First-principles data

selenium dioxide [#135] by r²SCAN+D3(BJ) → threshold energy for strong absorption (10 per micrometer) 4.390 eV, reflectance at 589 nm 13.26 %, refractive index at 589 nm 2.145, extinction coefficient at 589 nm 0.000, refractive index at 193 nm 1.959, extinction coefficient at 193 nm 1.228 [measured: refractive index = 1.76 (at 589 nm)]
KScIn2Br6 [#146], R3 ordered phase, 100% dissimilar pairs by DD-r²SCANH → calculated band gap 4.7 eV